At the GGA-PBEsol level, the band of the Si-O stretch of OH bonded to Ga and Si (one mode per cell) at the reacting site after the step O-H* + GaMe3 → O-GaMe2* + CH4 on α-cristobalite SiO2(101) with 4.9 single silanols per nm² (1.6 nm² cell) (remark: not checked against measurements; the product may have lower forms; rough, from few k-points) shows an integrated IR absorption intensity per cell, summed over both in-plane polarisations of 200 km/mol.